At the rev-vdW-DF2//r2SCAN+rVV10 level, acetylacetone (enol) adsorbed on a free monolayer of WSe2 (adsorbed as the whole molecule, 0.66 per square nanometre) (remark: not checked against measurements) shows an E_ads (negative for stable adsorption) of -0.47 eV.
According to ωB97M-V//r2SCAN+rVV10, Ta(NtBu)(NEt2)3 adsorbed on bare Si(100), with buckled dimers (p(2×2)) (adsorbed as the whole molecule, 0.42 per square nanometre) (remark: the same calculation in r2SCAN+rVV10 missed its lab check; at best metastable, as a reacted form is lower in r2SCAN+rVV10) has an E_ads (negative for stable adsorption) of -3.85 eV.
According to rev-vdW-DF2//r2SCAN+rVV10, BuOH adsorbed on amorphous HfO2 with 6.7 OH per nm² (adsorbed as the whole molecule, 0.84 per square nanometre) (remark: not checked against measurements; one small patch, and a learned potential made the glass) has an E_ads (negative for stable adsorption) of -1.21 eV.
According to RPBE, NO on unpassivated, bare Pt(111) (adsorbed as the whole molecule, 0.94 per square nanometre) (remark: the same calculation in r2SCAN+rVV10 missed its lab check) has an E_ads (negative for stable adsorption) of -1.42 eV.
At the RPBE//rev-vdW-DF2 level, Ir(acac)(CO)2 adsorbed on Ir(111) precovered with 5.6 CO per nm² (1.61 nm² cell, acac: acetylacetonate) (remark: the same calculation in rev-vdW-DF2 missed its lab check on clean surfaces) shows an adsorption energy (negative values indicate binding) of 0.36 eV and a ΔΔE_ads vs. clean surface (positive = weaker binding) of 1.33 eV.
According to vdW-DF2, atomic F adsorbed on TiN(111), with a full layer of O in the places of the next N (adsorbate density 1.08 nm^-2) (remark: not checked against measurements; an idealized termination; a bond of the surface opens) has an E_ads (negative for stable adsorption) of -5.71 eV and an adsorption energy relative to ½ F2 of -4.79 eV.
At the r2SCAN+rVV10 level, adsorption of AlCl3 on fluorinated wurtzite ZnO(0001) carrying 5.6 bridging F per square nanometre (adsorbed as the whole molecule, 0.92 per square nanometre) (remark: not checked against measurements; partly dissociated, with a bond stretched by over 18%; the slab has an unscreened polarization field; counts from the monomer, though the vapour can be largely dimers; at best metastable, as a reacted form is lower in r2SCAN+rVV10; a bond of the surface opens) shows an E_ads (negative for stable adsorption) of -3.68 eV.
At the rev-vdW-DF2 level, Ru(10-15) with adsorbed cyclo-CH2CH2CH2CH2CHCH (remark: this method missed its lab check) shows an adsorption energy (negative values indicate binding) of -1.90 eV and a formation energy relative to CH4(g) and H2(g) of 3.33 eV.
At the rev-vdW-DF2 level, AlBrI2 adsorbed on Al-terminated Al3Ta(110) (remark: this method missed its lab check) shows an adsorption energy (negative values indicate binding) of -2.61 eV and an E_f (vs. Al(s), HBr(g), HI(g), H2(g)) of -5.41 eV.
At the RPBE-D3//r2SCAN+rVV10 level, CH3F adsorbed on the amorphous SiO2 surface carrying 4.1 OH per square nanometre (adsorbed as the whole molecule, 0.69 per square nanometre) (remark: the same calculation in r2SCAN+rVV10 missed its lab check; one small patch, and a learned potential made the glass; the surface is metastable, as it has a lower form) shows an E_ads (negative for stable adsorption) of -0.50 eV.
At the RPBE//rev-vdW-DF2 level, Al(CH3)2Cl adsorbed on Mo(111) (remark: the same calculation in rev-vdW-DF2 missed its lab check) shows an adsorption energy (negative values indicate binding) of -2.11 eV and an E_f (vs. Al(s), CH4(g), HCl(g), H2(g)) of -1.86 eV.
According to HSE06-D3//r2SCAN+rVV10, SiCl4 on H-terminated 4H-SiC(000-1), all top-layer C dangling bonds capped by H (adsorbed as the whole molecule, 1.02 per square nanometre) (remark: not checked against measurements) has an E_ads (negative for stable adsorption) of -0.51 eV.
According to rev-vdW-DF2, BCl3 on unpassivated, bare Cu(100) (adsorbed as the whole molecule, 0.99 per square nanometre) (remark: the same calculation in r2SCAN+rVV10 missed its lab check) has an E_ads (negative for stable adsorption) of -0.65 eV.
According to ωB97M-V//r2SCAN+rVV10, Si2Cl6 on NH2/NH-covered amorphous Si3N4 (4.3 and 4.3 per nm², respectively) (adsorbed as the whole molecule, 0.86 per square nanometre) (remark: not checked against measurements; one small patch, and a learned potential made the glass; the surface is metastable, as it has a lower form) has an E_ads (negative for stable adsorption) of -1.19 eV.
At the optB88-vdW//rev-vdW-DF2 level, adsorbed TiBr3 on Al-terminated Al3Ti(110) (remark: the same calculation in rev-vdW-DF2 missed its lab check; the program warned about an electronic state) shows an adsorption energy (negative values indicate binding) of -2.71 eV and a formation energy relative to Ti(s), HBr(g) and H2(g) of -5.69 eV.
According to RPBE-D3//r2SCAN+rVV10, AlMe3 adsorbed on Si0.5Ge0.5(100)-(2×1), with one Cl on each dimer atom (adsorbed as the whole molecule, 0.82 per square nanometre) (remark: not checked against measurements; one random arrangement of the alloy; counts from the monomer, though the vapour can be largely dimers; at best metastable, as a reacted form is lower in r2SCAN+rVV10) has an E_ads (negative for stable adsorption) of -0.32 eV.
At the RPBE//rev-vdW-DF2 level, cyclopentadiene adsorbed on Co/Si-terminated CoSi2(110) (remark: the same calculation in rev-vdW-DF2 missed its lab check) shows an adsorption energy (negative values indicate binding) of -0.40 eV and a formation energy relative to CH4(g) and H2(g) of 6.10 eV.
According to HSE06-D3//r2SCAN+rVV10, Zr(NMe2)4 adsorbed on bare rutile TiO2(110) (adsorbed as the whole molecule, 0.87 per square nanometre) (remark: not checked against measurements; partly dissociated, with a bond stretched by over 18%; the gap nearly closes, so it's sensitive to the cell and method; depends on the slab's thickness; at best metastable, as a reacted form is lower in r2SCAN+rVV10) has an E_ads (negative for stable adsorption) of -3.00 eV.
At the HSE06-D3//r2SCAN+rVV10 level, atomic H adsorbed on Ge(110), with one H on each top Ge atom (adsorbate density 0.74 nm^-2) (remark: not checked against measurements; at best metastable, as a reacted form is lower in r2SCAN+rVV10; a bond of the surface opens) shows an E_ads (negative for stable adsorption) of -0.91 eV and an adsorption energy relative to ½ H2 of 1.35 eV.
According to RPBE//rev-vdW-DF2, NbCp(CO)4 adsorbed on Si-terminated NbSi2(10-12) precovered with 15.6 Nb per nm² (surface cell area 2.05 nm²) (remark: the same calculation in rev-vdW-DF2 missed its lab check on clean surfaces; the surface itself rearranges; it may split as it lands) has an adsorption energy (negative values indicate binding) of -5.83 eV.
At the RPBE-D3//r2SCAN+rVV10 level, hexafluoroacetylacetone (enol) adsorbed on hydroxylated bixbyite Y2O3(111), with 3.1 bridging OH per nm² (adsorbed as the whole molecule, 0.52 per square nanometre) (remark: not checked against measurements; at best metastable, as a reacted form is lower in r2SCAN+rVV10) shows an E_ads (negative for stable adsorption) of -1.61 eV.
At the ωB97M-V//r2SCAN+rVV10 level, GeEt4 adsorbed on hydroxylated α-Al2O3(0001), with 15.3 bridging OH per nm² (adsorbed as the whole molecule, 0.73 per square nanometre) (remark: not checked against measurements) shows an E_ads (negative for stable adsorption) of -0.81 eV.
At the vdW-DF2 level, Me3SiCl/Al(111) (clean surface) (adsorbed as the whole molecule, 0.91 per square nanometre) (remark: the same calculation in r2SCAN+rVV10 missed its lab check) shows an E_ads (negative for stable adsorption) of -0.38 eV.
At the HSE06-D3//r2SCAN+rVV10 level, HfCl4* on m-ZrO2(001) fluorinated with 7.5 bridging F per nm² (adsorbed as the whole molecule, 0.93 per square nanometre) (remark: not checked against measurements) shows an E_ads (negative for stable adsorption) of -2.60 eV.
According to optB88-vdW//rev-vdW-DF2, Al(C2H5)2(acac) adsorbed on Al-terminated RuAl(100) (acac: acetylacetonate) (remark: the same calculation in rev-vdW-DF2 missed its lab check) has an adsorption energy (negative values indicate binding) of -2.90 eV and an E_f (vs. Al(s), CH4(g), H2O(g), H2(g)) of 2.94 eV.
At the r2SCAN+rVV10//rev-vdW-DF2 level, SiI3OCH(CH3)2 adsorbed on Si-terminated TiSi2(111) (Strukturbericht C54) (remark: the same calculation in rev-vdW-DF2 missed its lab check) shows an adsorption energy (negative values indicate binding) of -0.80 eV and an E_f vs. CH4(g), H2O(g), SiH4(g), HI(g) and H2(g) of -1.52 eV.
According to rev-vdW-DF2, NH3 adsorbed on bare Nb(110) (coverage 0.81 per nm², intact) (remark: the same calculation in r2SCAN+rVV10 missed its lab check) has an E_ads (negative for stable adsorption) of -0.99 eV.
At the r2SCAN+rVV10 level, HF/fluorinated rutile-GeO2(110) (F_t 5.6 nm⁻², F_br 5.6 nm⁻²) (adsorbed as the whole molecule, 0.93 per square nanometre) (remark: not checked against measurements; depends on the slab's thickness) shows an E_ads (negative for stable adsorption) of -0.35 eV.
At the r2SCAN+rVV10 level, MeOH adsorbed on hydroxylated hexagonal La2O3(0001), with 10.0 OH per nm² (coverage 0.83 per nm², intact) (remark: not checked against measurements; one of several forms of this termination; the surface is metastable, as it has a lower form; a bond of the surface opens) shows an E_ads (negative for stable adsorption) of -1.09 eV.
According to optB88-vdW//rev-vdW-DF2, CH3NCH2 on the mixed cobalt/silicon-terminated CoSi (100) surface (remark: the same calculation in rev-vdW-DF2 missed its lab check) has an adsorption energy (negative values indicate binding) of -1.84 eV and an energy of formation from CH4(g), NH3(g) and H2(g) of 1.21 eV.